Relaxed structures from a DFT study of Sb on As's site at the As core of the 30° Shockley partial in GaAs (F-43m)

They can include metastable forms and reference structures, such as a clean host or a free molecule. Learned potentials proposed many of the starting structures, and made any amorphous part.

The defect in the dipole's cell (As287Ga288Sb, charge +2), relaxed in r2SCAN:
576
Lattice="21.4436 -19.6645 0.9696 20.3312 19.6645 -0.8532 0 0 16.0337" pbc="T T T"
As 12.491 9.409 -0.362
Ga 28.723 10.221 -0.287
As 17.195 6.136 -0.187
As 24.151 6.122 -0.155
Ga 19.515 6.942 -0.155
Ga 26.458 6.934 -0.206
As 19.486 9.398 -0.17
As 26.425 9.386 -0.213
Ga 14.826 10.214 -0.237
Ga 21.802 10.207 -0.164
As 14.852 12.676 -0.209
Ga 24.112 13.478 -0.157
As 21.914 2.852 -0.072
Ga 17.263 3.684 -0.118
Ga 24.22 3.669 -0.098
As 21.802 12.664 -0.129
Ga 17.182 13.486 -0.14
As 17.249 15.945 -0.05
As 24.139 15.935 -0.082
Ga 22.03 0.399 0.046
Ga 19.578 16.778 -0.027
As 12.982 -0.442 0.146
Ga 15.23 0.415 0.065
Ga 26.864 -2.86 0.238
Ga 12.984 -2.91 0.282
As 31.642 -3.589 0.394
Ga 10.737 -6.318 0.479
Ga 31.622 -6.071 0.494
As 10.759 -3.911 0.486
As 8.392 -7.01 0.592
Ga 6.105 -2.898 0.712
Ga 33.995 -2.813 0.858
As 6.121 -0.419 0.884
Ga 3.885 0.446 0.982
As 41.218 -0.422 1.101
Ga 38.929 0.412 1.164
As 4.21 2.89 1.204
As 34.162 -0.372 1.287
Ga 6.566 3.712 1.273
As 6.631 6.163 1.373
Ga 34.489 3.744 1.506
As 34.53 6.185 1.541
Ga 8.981 6.933 1.555
Ga 11.327 10.254 1.616
As 11.423 2.808 1.68
As 32.192 2.989 1.678
As 13.686 6.131 1.718
Ga 29.91 6.993 1.673
As 29.892 9.431 1.694
Ga 13.741 3.674 1.794
As 27.623 6.132 1.79
Ga 16.014 6.945 1.802
Ga 22.991 6.936 1.849
As 15.997 9.403 1.78
As 22.959 9.39 1.836
Ga 18.322 10.212 1.831
Ga 25.269 10.2 1.799
As 25.261 12.653 1.829
As 9.577 -0.62 1.868
As 18.435 2.859 1.91
As 25.384 2.854 1.911
Ga 20.747 3.672 1.92
Ga 27.683 3.676 1.851
As 20.679 6.125 1.858
As 18.336 12.671 1.868
Ga 20.655 13.486 1.885
As 23.223 -0.419 2.049
As 30.044 -0.413 1.954
Ga 25.524 0.401 2.01
As 20.707 15.945 1.971
Ga 23.023 16.776 1.951
As 16.292 -0.414 2.121
Ga 11.769 0.398 2.093
Ga 18.587 0.409 2.073
As 18.727 -16.789 2.21
Ga 21.038 -15.954 2.173
As 21.046 -3.683 2.191
Ga 16.411 -2.869 2.218
Ga 23.36 -2.871 2.193
As 21.107 -13.5 2.254
Ga 16.5 -12.67 2.314
Ga 23.427 -12.68 2.262
As 16.506 -10.22 2.338
As 23.451 -10.224 2.291
Ga 18.814 -9.405 2.293
Ga 25.776 -9.41 2.333
As 18.792 -6.952 2.275
As 25.769 -6.954 2.307
Ga 21.105 -6.138 2.259
As 14.115 -3.702 2.303
As 28.053 -3.68 2.285
Ga 30.373 -2.825 2.322
Ga 14.157 -6.158 2.352
Ga 28.095 -6.136 2.378
Ga 9.557 -3.018 2.423
Ga 32.168 0.649 2.384
As 30.448 -10.256 2.482
Ga 11.88 -9.452 2.47
As 11.868 -7.012 2.502
As 32.791 -6.934 2.534
Ga 7.233 -6.202 2.611
As 7.248 -3.757 2.667
Ga 35.131 -6.153 2.753
As 35.188 -3.693 2.842
Ga 7.486 0.424 2.776
Ga 37.541 -2.893 2.93
As 2.815 -0.423 2.985
Ga 0.536 0.424 3.041
As 37.787 -0.438 3.15
Ga 35.502 0.363 3.255
As 7.786 2.841 3.258
As 35.616 2.851 3.464
Ga 10.165 3.59 3.604
As 10.161 6.075 3.592
Ga 33.382 6.983 3.565
As 12.492 9.406 3.646
Ga 31.087 3.844 3.691
As 31.052 6.257 3.682
Ga 12.49 6.931 3.697
Ga 28.737 10.222 3.717
As 14.927 2.854 3.843
As 28.844 2.857 3.844
As 17.188 6.127 3.822
Ga 26.465 6.947 3.799
As 19.487 9.396 3.838
As 26.431 9.399 3.793
Ga 14.822 10.218 3.772
Ga 21.804 10.21 3.844
As 14.843 12.682 3.802
As 21.919 2.855 3.933
Ga 17.252 3.672 3.893
Ga 24.222 3.67 3.909
As 24.159 6.125 3.851
Ga 19.509 6.939 3.854
As 21.814 12.669 3.877
Ga 17.173 13.486 3.874
Ga 24.128 13.487 3.85
As 24.178 15.948 3.925
Ga 22.068 0.403 4.044
Ga 28.917 0.376 3.98
As 17.231 15.945 3.97
Ga 19.557 16.775 3.987
As 19.774 -0.416 4.067
As 26.631 -0.423 4.057
Ga 15.069 0.41 4.093
As 22.178 -16.779 4.174
Ga 17.575 -15.963 4.229
Ga 24.507 -15.946 4.183
As 17.58 -3.69 4.218
As 24.534 -3.69 4.22
Ga 19.883 -2.869 4.186
As 12.751 -0.436 4.205
As 17.642 -13.505 4.303
As 24.582 -13.492 4.271
Ga 19.951 -12.681 4.265
Ga 26.913 -12.673 4.336
As 19.969 -10.225 4.294
Ga 22.285 -9.409 4.291
As 15.331 -6.964 4.341
As 22.269 -6.953 4.272
Ga 17.635 -6.143 4.281
Ga 24.59 -6.144 4.296
Ga 12.944 -2.886 4.301
Ga 26.853 -2.868 4.254
As 13.054 -10.248 4.442
As 26.949 -10.215 4.353
Ga 15.352 -9.414 4.353
As 29.298 -6.933 4.408
As 31.658 -3.586 4.399
Ga 29.285 -9.405 4.46
Ga 10.676 -6.152 4.491
Ga 31.628 -6.069 4.5
As 10.644 -3.676 4.506
As 8.384 -6.994 4.6
Ga 6.167 -2.9 4.718
As 6.398 -0.435 4.83
Ga 34.035 -2.851 4.852
Ga 4.078 0.423 4.944
Ga 32.251 0.645 4.867
As 41.144 -0.424 5.132
Ga 38.857 0.416 5.209
As 4.243 2.879 5.202
As 34.376 -0.438 5.283
Ga 6.592 3.685 5.261
As 6.644 6.145 5.367
Ga 34.51 3.747 5.483
As 34.539 6.185 5.548
As 32.228 2.969 5.642
Ga 8.985 6.933 5.557
Ga 11.326 10.255 5.623
As 11.382 2.786 5.708
As 13.674 6.114 5.731
Ga 29.905 7.002 5.711
As 29.891 9.439 5.713
Ga 13.721 3.65 5.812
Ga 27.675 3.682 5.83
As 27.618 6.137 5.798
Ga 16.006 6.935 5.81
As 15.994 9.395 5.786
As 22.958 9.388 5.844
Ga 18.32 10.206 5.838
Ga 25.268 10.197 5.809
As 25.256 12.648 5.843
As 18.44 2.858 5.914
As 25.378 2.855 5.92
Ga 20.75 3.671 5.926
As 20.68 6.125 5.864
Ga 22.993 6.935 5.854
As 18.339 12.666 5.872
Ga 20.658 13.485 5.888
Ga 23.03 16.782 5.945
As 30.242 -0.357 5.95
Ga 18.601 0.408 6.043
Ga 25.489 0.401 6.048
As 20.714 15.944 5.969
As 16.312 -0.421 6.064
As 23.199 -0.421 6.075
As 18.713 -16.787 6.224
Ga 21.027 -15.951 6.186
As 21.044 -3.685 6.205
Ga 16.415 -2.875 6.211
Ga 23.356 -2.873 6.205
As 21.102 -13.497 6.265
Ga 16.506 -12.667 6.319
Ga 23.422 -12.672 6.273
As 16.508 -10.218 6.349
As 23.452 -10.217 6.3
Ga 18.816 -9.405 6.304
Ga 25.778 -9.402 6.345
As 18.792 -6.952 6.289
As 25.777 -6.944 6.316
Ga 14.165 -6.165 6.347
Ga 21.104 -6.139 6.271
As 14.124 -3.712 6.285
As 28.077 -3.66 6.289
Ga 30.402 -2.789 6.32
Ga 11.628 0.385 6.269
Ga 11.88 -9.451 6.443
As 11.87 -7.011 6.439
Ga 28.106 -6.122 6.385
As 30.449 -10.257 6.489
As 32.787 -6.934 6.544
Ga 7.228 -6.213 6.629
Ga 9.524 -3.01 6.622
As 7.224 -3.772 6.712
Ga 35.125 -6.152 6.772
As 35.172 -3.691 6.878
As 2.863 -0.415 6.918
Ga 37.519 -2.881 6.951
Ga 0.574 0.425 6.995
Ga 7.348 0.438 6.952
As 37.698 -0.42 7.205
As 9.516 -0.615 7.257
Ga 35.402 0.439 7.343
As 7.755 2.857 7.286
As 35.597 2.896 7.485
Ga 10.147 3.607 7.625
As 10.152 6.085 7.603
Ga 33.376 6.985 7.568
Ga 31.088 3.724 7.678
As 31.072 6.176 7.679
Ga 12.486 6.934 7.705
As 12.492 9.407 7.653
Ga 28.724 10.222 7.729
As 14.948 2.853 7.848
As 28.816 2.881 7.842
As 17.194 6.134 7.829
Ga 26.458 6.936 7.81
As 19.486 9.396 7.847
As 26.426 9.388 7.803
Ga 14.825 10.213 7.779
As 14.852 12.675 7.807
Ga 29.002 0.437 7.914
As 21.916 2.853 7.944
Ga 17.262 3.682 7.897
Ga 24.221 3.67 7.919
As 24.151 6.123 7.861
Ga 19.514 6.941 7.861
Ga 21.802 10.207 7.852
As 21.803 12.664 7.887
Ga 17.181 13.485 7.876
Ga 24.113 13.478 7.86
As 24.135 15.934 7.936
As 26.702 -0.411 8.035
As 17.247 15.944 7.966
Ga 19.575 16.777 7.988
As 19.735 -0.415 8.08
Ga 15.217 0.414 8.068
Ga 22.035 0.4 8.062
As 22.189 -16.78 8.173
Ga 17.573 -15.958 8.244
Ga 24.518 -15.95 8.18
As 17.567 -3.687 8.228
As 24.543 -3.681 8.227
Ga 19.872 -2.868 8.195
As 12.971 -0.458 8.153
As 17.64 -13.501 8.314
As 24.587 -13.495 8.27
Ga 19.95 -12.679 8.276
Ga 26.921 -12.689 8.334
As 19.971 -10.223 8.304
Ga 22.287 -9.406 8.301
As 22.275 -6.95 8.281
Ga 17.625 -6.141 8.29
Ga 24.595 -6.136 8.303
Ga 12.989 -2.92 8.302
Ga 26.865 -2.86 8.255
As 13.035 -10.233 8.445
As 26.951 -10.226 8.358
Ga 15.342 -9.416 8.361
As 15.319 -6.963 8.351
As 29.294 -6.935 8.418
As 31.641 -3.589 8.411
Ga 29.284 -9.409 8.466
Ga 10.731 -6.31 8.484
Ga 31.622 -6.071 8.511
As 10.759 -3.9 8.489
As 8.392 -7.008 8.609
Ga 6.099 -2.899 8.733
Ga 33.994 -2.813 8.874
As 6.136 -0.424 8.879
Ga 3.898 0.448 8.984
As 41.211 -0.422 9.112
Ga 38.924 0.413 9.179
As 4.217 2.89 9.22
As 34.16 -0.372 9.305
Ga 6.582 3.692 9.283
As 6.635 6.15 9.385
Ga 34.489 3.744 9.523
As 34.529 6.185 9.558
Ga 8.981 6.935 9.57
Ga 11.327 10.255 9.631
As 11.429 2.813 9.692
As 32.191 2.988 9.696
As 13.688 6.132 9.735
Ga 29.91 6.991 9.689
As 29.893 9.43 9.708
As 9.581 -0.623 9.789
Ga 13.746 3.676 9.812
As 27.623 6.131 9.806
Ga 16.016 6.946 9.819
As 15.998 9.403 9.796
Ga 18.322 10.212 9.848
Ga 25.27 10.201 9.816
As 25.261 12.654 9.846
As 18.437 2.859 9.924
As 25.384 2.854 9.927
Ga 20.748 3.672 9.935
Ga 27.682 3.676 9.868
As 20.679 6.126 9.874
Ga 22.992 6.936 9.866
As 22.96 9.39 9.853
As 18.335 12.671 9.884
Ga 20.654 13.486 9.9
As 30.044 -0.413 9.971
Ga 25.524 0.401 10.027
As 20.704 15.944 9.987
Ga 23.019 16.774 9.966
As 16.295 -0.416 10.12
As 23.223 -0.418 10.066
Ga 11.768 0.4 10.082
Ga 18.588 0.409 10.082
As 18.726 -16.788 10.226
Ga 21.036 -15.953 10.188
As 21.047 -3.683 10.208
Ga 16.415 -2.87 10.232
Ga 23.36 -2.87 10.21
As 21.106 -13.499 10.27
Ga 16.5 -12.67 10.331
Ga 23.426 -12.678 10.277
As 23.451 -10.223 10.307
Ga 18.814 -9.405 10.31
Ga 25.775 -9.408 10.348
As 18.793 -6.952 10.293
As 25.768 -6.952 10.323
Ga 21.105 -6.138 10.276
As 14.123 -3.708 10.319
As 28.053 -3.68 10.302
Ga 30.373 -2.825 10.339
As 16.506 -10.22 10.355
Ga 14.162 -6.164 10.366
Ga 28.095 -6.136 10.395
Ga 9.555 -3.017 10.418
Ga 32.167 0.649 10.402
As 30.448 -10.255 10.498
Ga 11.882 -9.457 10.478
As 11.872 -7.019 10.499
As 32.791 -6.934 10.55
Ga 7.233 -6.202 10.629
As 7.247 -3.755 10.685
Ga 35.131 -6.153 10.769
Ga 7.487 0.422 10.768
As 35.188 -3.693 10.859
Ga 37.54 -2.892 10.946
As 2.808 -0.423 10.98
Ga 0.531 0.425 11.047
As 37.786 -0.438 11.167
Ga 35.501 0.363 11.273
As 7.798 2.835 11.278
As 35.616 2.852 11.481
Ga 10.177 3.599 11.617
As 10.163 6.081 11.606
Ga 33.381 6.985 11.581
Ga 31.086 3.844 11.709
As 31.052 6.257 11.698
Ga 12.494 6.937 11.712
As 12.493 9.41 11.662
Ga 28.736 10.217 11.732
As 17.191 6.13 11.839
Ga 26.464 6.944 11.815
As 26.43 9.395 11.81
Ga 14.824 10.221 11.788
As 14.844 12.685 11.818
As 14.934 2.858 11.859
As 21.918 2.854 11.95
As 28.843 2.857 11.861
Ga 17.258 3.674 11.908
Ga 24.221 3.669 11.926
As 24.158 6.124 11.868
Ga 19.511 6.94 11.87
As 19.487 9.397 11.854
Ga 21.804 10.209 11.86
As 21.812 12.668 11.893
Ga 17.174 13.488 11.89
Ga 24.125 13.485 11.866
As 24.174 15.947 11.941
Ga 28.916 0.376 11.997
As 17.231 15.946 11.986
Ga 19.557 16.775 12.003
As 19.77 -0.416 12.081
As 26.63 -0.423 12.075
Ga 15.086 0.412 12.09
Ga 22.065 0.402 12.06
As 22.177 -16.779 12.188
Ga 17.574 -15.963 12.246
Ga 24.506 -15.944 12.196
As 17.58 -3.689 12.235
As 24.533 -3.689 12.238
Ga 19.883 -2.869 12.203
As 12.776 -0.44 12.18
As 17.641 -13.505 12.32
As 24.582 -13.491 12.285
Ga 19.951 -12.681 12.282
Ga 26.913 -12.672 12.343
As 19.968 -10.224 12.312
Ga 22.285 -9.408 12.308
As 22.268 -6.953 12.29
Ga 17.634 -6.143 12.298
Ga 24.589 -6.143 12.313
Ga 12.951 -2.894 12.315
Ga 26.853 -2.868 12.272
As 26.949 -10.214 12.366
Ga 15.351 -9.414 12.37
As 15.33 -6.965 12.359
As 29.299 -6.932 12.425
As 31.659 -3.586 12.416
As 13.052 -10.246 12.457
Ga 29.285 -9.405 12.476
Ga 10.683 -6.176 12.487
Ga 31.629 -6.069 12.517
As 10.656 -3.708 12.485
As 8.384 -7.001 12.615
Ga 6.162 -2.9 12.736
As 6.364 -0.427 12.821
Ga 34.036 -2.85 12.869
Ga 4.051 0.425 12.94
Ga 32.252 0.645 12.885
As 41.148 -0.423 13.146
Ga 38.859 0.415 13.224
As 4.237 2.88 13.214
As 34.377 -0.437 13.301
Ga 6.582 3.701 13.263
As 6.641 6.157 13.375
Ga 34.51 3.749 13.501
As 34.538 6.188 13.566
Ga 8.986 6.934 13.572
Ga 11.327 10.256 13.64
As 11.415 2.831 13.717
As 32.228 2.97 13.66
As 13.687 6.136 13.748
Ga 29.905 7.002 13.728
As 29.89 9.438 13.73
Ga 13.745 3.681 13.827
Ga 27.674 3.681 13.847
As 27.618 6.136 13.815
Ga 16.016 6.948 13.827
As 15.999 9.405 13.803
Ga 25.262 10.186 13.825
As 18.439 2.858 13.932
As 25.377 2.854 13.937
Ga 20.75 3.67 13.943
As 20.679 6.123 13.881
Ga 22.991 6.93 13.871
As 22.954 9.383 13.861
Ga 18.324 10.212 13.855
As 25.244 12.634 13.86
As 18.341 12.67 13.889
Ga 20.66 13.488 13.905
As 30.242 -0.356 13.967
As 20.715 15.946 13.986
Ga 23.03 16.784 13.962
As 16.307 -0.418 14.08
As 23.195 -0.422 14.093
Ga 18.598 0.408 14.06
Ga 25.486 0.4 14.065
As 18.713 -16.787 14.24
Ga 21.027 -15.952 14.201
As 21.042 -3.685 14.223
Ga 16.415 -2.871 14.227
Ga 23.355 -2.873 14.223
Ga 11.74 0.444 14.227
As 21.102 -13.497 14.281
Ga 16.505 -12.667 14.337
Ga 23.422 -12.672 14.288
As 23.452 -10.217 14.316
Ga 18.815 -9.404 14.321
As 18.79 -6.951 14.307
As 25.777 -6.944 14.332
Ga 21.103 -6.139 14.288
As 14.123 -3.71 14.303
As 28.077 -3.66 14.306
Ga 30.402 -2.789 14.337
As 16.507 -10.217 14.368
Ga 25.778 -9.402 14.36
Ga 14.162 -6.165 14.364
Ga 28.107 -6.122 14.402
As 30.45 -10.256 14.505
Ga 11.879 -9.45 14.461
As 11.867 -7.01 14.455
As 32.788 -6.933 14.561
Ga 7.213 -6.237 14.644
Ga 9.53 -3.131 14.599
As 7.209 -3.803 14.721
Ga 35.126 -6.151 14.79
As 35.173 -3.691 14.895
As 2.865 -0.412 14.935
Ga 37.52 -2.881 14.968
Ga 0.576 0.424 15.012
Ga 7.209 0.511 14.955
Sb 9.511 -0.593 15.21
As 37.702 -0.42 15.223
As 7.727 2.898 15.301
Ga 35.405 0.439 15.36
As 35.598 2.897 15.501
Ga 10.147 3.6 15.641
As 10.151 6.082 15.619
Ga 33.374 6.989 15.587
Ga 31.088 3.726 15.695
As 31.072 6.177 15.697
Ga 12.486 6.935 15.723
Ga 29.002 0.437 15.931
As 14.951 2.855 15.867
As 28.816 2.881 15.859
As 19.729 -0.414 16.1
As 26.702 -0.411 16.051
As 22.187 -16.781 16.189
Ga 24.516 -15.949 16.196
As 17.563 -3.684 16.246
As 24.543 -3.682 16.243
Ga 19.869 -2.867 16.213
Ga 17.575 -15.958 16.262
As 17.64 -13.501 16.331
As 24.586 -13.495 16.286
Ga 19.951 -12.68 16.293
Ga 26.92 -12.686 16.349
As 19.972 -10.224 16.321
Ga 22.288 -9.406 16.318
As 22.275 -6.951 16.297
Ga 17.622 -6.139 16.308
Ga 24.596 -6.138 16.32
As 26.951 -10.224 16.374
Ga 15.34 -9.413 16.38
As 15.315 -6.96 16.37
As 29.295 -6.936 16.435
As 13.032 -10.227 16.466
Ga 29.285 -9.409 16.483
